Simulation summary

We ran r²SCAN+rVV10 on a loss peak (mostly the Si-H stretch of SiH bonded to Ge and two Si) in the infrared difference spectrum (after less before, reacting groups only, field normal to the surface, 20 cm-1 line width) of the step Si2H6(g) → Si2H5* + H* (at two bonded surface atoms (bare Ge and bare Ge)) on otherwise hydrogen-terminated Si(110) surface (1.3 nm² cell) (remark: not checked against measurements; this method's intensities are noisy on Si and Ge, and weak ones by twofold or more; the product may have lower forms) and found that its IR band strength lost per cell, taken as that of one line with the same peak amplitude is 10 km/mol.

We ran DFT-r2SCAN on an unsupported 0.69-nm-thick nanosheet with (111) faces, made of Al in Fm-3m (3 atomic layers, with 7.3 H atoms/nm² adsorbed in an ordered layer on the top face) (remark: the adsorbed layer is unstable against desorbing as molecules) and found that its H height above the topmost atom of the film is 0.92 angstrom and its shortest H–Al adsorbate–substrate distance is 1.90 angstrom.

When SiH3F on Si-terminated Mo5Si3(110) is calculated with rev-vdW-DF2 (remark: this method missed its lab check), the chemisorption or physisorption energy (negative if bound) is -1.25 eV and the ΔE_f (vs. HF(g), SiH4(g), H2(g)) is -2.35 eV.

We ran ωB97M-V//ωB97X-D3(BJ) on the gas-phase ion-pair formation e⁻ + Ta(NtBu) → Ta⁻ + NtBu⁺ (rearranged) + e⁻ (remark: not checked against measurements; unsure, as CCSD(T) disagrees; an atom's spin-orbit lowering may be too small) and found that its E_th (thermochemical, 0 K) is 11.73 eV.

We ran r²SCAN + Landauer transport on substitutional Mg on Ru sites at the Σ3 (112)[1-10] STGB in CsCl-structured RuAl (1.15 solute atoms per nm²) (remark: this method missed its lab check on pure metals' clean boundaries; may not be converged) and found that its ΔRA relative to the clean boundary is 0.239 fΩ m², its resistance–area product (RA) is 0.894 fΩ m², its 1 − T̄ (T̄ = mean electron transmission probability) is 54.9 % and its areal Landauer conductance is 0.6140 ×10¹⁵ S/m².

When vanadium replacing indium in InN (with the pure elements as reservoirs) is calculated with rev-vdW-DF2 with HSE06 band edges (remark: an unsure finite-size correction; not checked against measurements), the E_form (E_F at midgap) is -3.92 eV and the most stable charge state with the Fermi level at midgap is 2 e.

When the acidic hydrolysis of the SiC or SiCO cluster model Si(CH2SiH3)(OH)2-CH2SiH3 at its Si–C bond by H3O⁺ in the aqueous phase (3 further explicit waters, etchant at 1 mol/L, direct path with no adduct) is calculated with ωB97M-V/SMD//B3LYP-D4 (remark: this method missed its lab check; a lower path may exist; probably too high, as the hydronium must stay beside the bond), the free energy of activation ΔG_act (25 °C, max. rise from reactants or any prior minimum) is 158.2 kJ/mol, the log₁₀(k_TST/s⁻¹) per bond (25 °C, [etchant] = 1 M) is -14.9 and the log_10 of the per-bond second-order Eyring rate constant (M⁻¹ s⁻¹) at 25 °C in the dilute limit is -14.9.

When *Al(CH3)Cl → *Al(CH3) + *Cl on the Al/Ni-terminated NiAl(110) facet is calculated with r²SCAN+rVV10//rev-vdW-DF2 (remark: this method puts whole depositions too far uphill), the ΔE_rxn (species adsorbed separately) is 0.31 eV.

We ran r²SCAN + spin-orbit coupling + Boltzmann transport with a constant relaxation time on LaPd2Si2 in I4/mmm (r2SCAN structure) (remark: the same calculation in r2SCAN missed its lab check on Hall coefficients for a constant mean free path) and found that its low-field Hall coefficient R_0 for H ∥ a at T = 295 K is 1.58 ×10⁻¹⁰ m³/C, its weak-field ordinary Hall constant at 295 K for a c-axis field (positive if hole-like) is -2.23 ×10⁻¹⁰ m³/C and its ordinary ⟨R_H⟩ (295 K, B → 0, orientation average) is 0.313 ×10⁻¹⁰ m³/C.

When the removal of one surface atom as WF5(g) on W(110) + 21.2 F/nm² (adsorbed on the bare surface) (0.85 nm² cell) is calculated with r²SCAN+rVV10 (remark: not checked against measurements; a rebuilt layer, which a real surface needn't reach; an upper bound), the energy of removal at the most favourable site found, using surface ligands where any are needed is 1.85 eV.

We ran ωB97M-V//r²SCAN+rVV10 on the ligand transfer F* + BCl3 → Cl* + BFCl2, which hands Cl to a top Sn atom (originally bonded to 6 F) on (001) facet of SnF4 (1.65 nm² cell) (remark: not checked against measurements) and found that its binding energy of the reactant on the surface before reaction (negative if bound) is -0.30 eV, its reaction energy ΔE = E(separated products) − E(separated reactants) is -0.98 eV, its ΔE from separated reactants to adsorbed products, prior to desorption is -1.30 eV and its desorption energy of the product molecule is 0.32 eV.

When the reaction W((CH3)3CN)* → W(CH3C(CH2)(CH3)N)* + H* on Si-terminated tetragonal WSi2(112) is calculated with harmonic transition-state theory on rev-vdW-DF2 (remark: this method missed its lab check on barriers), the log₁₀ of the forward rate constant k_f (s⁻¹) at 200 °C is -5.9, the log₁₀ of the forward rate constant k_f (s⁻¹) at 300 °C is -2.8, the log₁₀ of the forward rate constant k_f (s⁻¹) at 400 °C is -0.6 and the log10 of the backward rate constant in site⁻¹ s⁻¹ at 300 °C and unit coverages is -3.9.

We ran r²SCAN + a Boltzmann size-effect model on LuGe2 in Cmcm ((001) top surface, current along [100], single crystal with fully diffuse surfaces) (remark: not checked against measurements; its bulk resistivity comes from a calculation that missed its lab check) and found that its resistivity at 295 K for a film thickness of 5 nm is 40.3 micro-ohm cm, its resistivity at 295 K for a film thickness of 10 nm is 30.8 micro-ohm cm and its resistivity at 295 K for a film thickness of 20 nm is 26.1 micro-ohm cm.

When a C atom (in a molecule with no bond to the surface; bonded to 3 H and Si; one of 3 alike) of intact adsorbed SiMe3(NEt2) on SiO2 (amorphous, 4.1 surface OH per nm²) (coverage 0.69 per nm²) is calculated with r²SCAN on r²SCAN+rVV10 geometries (remark: one small patch, and a learned potential made the glass; the surface is metastable, as it has a lower form; at best metastable, as a reacted form is lower), the Bader charge on C in the ground state is -0.66 e, the C Bader charge (core-hole state, incl. hole charge) is -1.36 e, the screening electrons gained by the adsorbate with the core hole (Bader count, which overstates charge transfer) is 0.04 and the CLS_max − CLS_min for C 1s over like atoms (initial state) is 0.10 eV.

We ran PBE0-D3(BJ) on the gas-phase reaction BMe2F → BMeF + Me and found that its d_reactant(B-C), leaving ligand is 1.562 angstrom, its total bond order to the leaving ligand (Wiberg-Mayer analysis) is 1.01, its inverse compliance constant of the breaking bond is 379 N/m, its Σq_Bader over the atoms of the leaving ligand, reactant state is -0.66 e and its bond snapping energy (electronic, unrelaxed fragments) is 491 kJ/mol.

We ran DFT-HSE06 on H interstitial in an amorphous In-Ga mixed oxide (In:Ga = 1:2 by moles of metal) (mean over 3 sites with 2 In + 1 Ga around the site) (remark: a learned potential made the glass; not checked against measurements; in r2SCAN it would probably ionise first at some sites; a larger cell would probably lower r2SCAN's barrier at most sites) and found that its minimum one-step migration barrier of H from a metal cation to a lattice oxygen, giving OH, in the -1 charge state is 1.24 eV.

When germanium replacing tantalum in orthorhombic Ta3N5 (on the 8f site with 6 N neighbours at a mean 2.09 Å) is calculated with DD-RSH-CAM (remark: this charge state isn't settled), the nearest-neighbour Ge–N distance, charge state +3 is 1.90 angstrom, the Ge off-site displacement, q = +3 is 0.29 angstrom, the nearest-neighbour Ge–N distance, charge state +2 is 1.88 angstrom, the Ge off-site displacement, q = +2 is 0.30 angstrom, the nearest-neighbour Ge–N distance, charge state -1 is 1.85 angstrom and the Ge off-site displacement, q = -1 is 0.13 angstrom.

When the Si-O bond-breaking step in wet etching of a silylated oxide or low-k film by aqueous NH2O⁻ (cluster model Si(CH3)3-OSi(OH)3) (3 further explicit waters, etchant at 1 mol/L, associative path) is calculated with r²SCAN-D4/SMD//B3LYP-D4 (remark: this method missed its lab check), the free energy of activation ΔG_act (25 °C, max. rise from reactants or any prior minimum) is 97.5 kJ/mol and the log₁₀(k_TST/s⁻¹) per bond (25 °C, [etchant] = 1 M) is -4.3.

We ran DFT-r2SCAN on an In atom (bonded to 5 O; 2.87 Å from the defect) at interstitial H (charge +1; as a hydroxyl; nearest metals Zn at 2.5 Å, Zn at 2.6 Å, Ga at 2.7 Å, In at 2.7 Å and In at 2.9 Å) in amorphous InGaZnO_x (In/Ga/Zn molar ratio 2/2/1) (remark: not checked against measurements; a learned potential made the glass; without the cell's charged background, about 0.2 eV higher per unit of positive charge; with the core hole its sign may differ) and found that its In 1s XPS binding energy shift (initial-state approximation) referenced to the mean of all In sites in the defect-free film is 0.36 eV and its change in the atom's initial-state In 1s binding energy on introducing the defect is 0.09 eV.

When solid Er(iPr-guan)3 (molecular crystal, space group P-1, 2 formula units per primitive cell) is calculated with PBE0-D4//rev-vdW-DF2 (remark: the same calculation in rev-vdW-DF2 missed its lab check on differences between like compounds), the static energy of sublimation ΔE_sub, phonons and molecular vibrations excluded is 118.9 kJ/mol, the ΔH_subl at 298 K (est., static energy less 2RT) is 113.9 kJ/mol and the D4 dispersion correction to the static sublimation energy is 153.1 kJ/mol.

We ran transition-state theory on optB88-vdW//r²SCAN+rVV10 (no better than guessing on published processes) on the initial uptake of HfCl4 after the inhibitor butanal (100 Pa; a layer with a one-molecule gap in each cell wherever it stays) on bare TiN(100) versus amorphous SiO2 with 4.1 OH per nm² (precursor at 10 Pa) (remark: r2SCAN+rVV10 missed its lab check on sticking probabilities; first steps on ideal surfaces, not a film's selectivity; one patch of a glass that a learned potential made; the slab has a lower form; this approach missed its lab check on selectivity; uptake on TiN(100) is rough) and found that its orders of magnitude in uptake-rate ratio, TiN(100) over SiO2, at 150 °C is -0.5, its orders of magnitude in uptake-rate ratio, TiN(100) over SiO2, at 250 °C is -1.8 and its orders of magnitude in uptake-rate ratio, TiN(100) over SiO2, at 350 °C is -2.6.

When gaseous W(NH2NH)Cl4 is calculated with ωB97X-D3(BJ), the electric dipole moment is 4.93 D.

When a silicon vacancy in LaSi2 in I4_1/amd is calculated with RPBE + dilute-defect thermodynamics (remark: the same calculation in r2SCAN missed its lab check on diffusion in compounds), the apparent activation energy of defect formation at 300 °C in the perfectly stoichiometric compound is 0.72 eV, the effective defect formation energy E_f,eff from the local Arrhenius slope of concentration at 300 °C, off-stoichiometric with 0.2 at.% excess La is 0.00 eV and the effective defect formation energy E_f,eff from the local Arrhenius slope of concentration at 300 °C, off-stoichiometric with 0.2 at.% excess Si is 1.11 eV.

We ran r²SCAN+rVV10 on r²SCAN geometries on an interstitial ruthenium impurity in amorphous hydrogenated silicon-rich nitride (SiN:H, 13% H) (Fermi level at mid-gap) (remark: not checked against measurements; the glass is a bond-switching model) and found that its stable charge state q is 0.00 e.